bare monoclinic HfO2(001), O atom (bonded to H and C, and to Hf of the surface; donating an H bond to O) of intact adsorbed iPrOH, coverage 0.95 per nm² / r2SCAN+rVV10 (remark: the surface is metastable, as it has a lower form; at best metastable, as a reacted form is lower; a bond of the surface opens) / bond length O-H: 1.03 Å / bond length O-C: 1.48 Å / bond length O-Hf (to the surface): 2.17 Å / hydrogen-bond length from H to its acceptor (donated to O): 1.58 Å / height above the adsorbate-free surface's top heavy atom: 0.6 Å
hydroxylated α-cristobalite SiO2(101) (single silanols, 4.9 OH/nm²), O atom (in Cl2HO3Si; bonded to H and O; accepting an H bond from O, donating an H bond to O) of the adsorbed product of the step O-SiHCl2* + O3 → O-SiCl2(OOOH)* (earlier: SiHCl3 binds at O-H and loses Cl as HCl), surface coverage 0.61 nm⁻² / r2SCAN+rVV10 (remark: the product may have lower forms) / bond length O-H: 0.99 Å / bond length O-O: 1.40 Å / hydrogen-bond length from H to its acceptor (accepted from O): 2.10 Å / hydrogen-bond length from H to its acceptor (donated to O): 1.82 Å / height above the adsorbate-free surface's top heavy atom: 1.1 Å